Computed values

* cubic Au$_{12}$ZnCu$_3$ (space group Im$\bar{3}$m): DFT (PBEsol) theoretical energy band gap 0.00 eV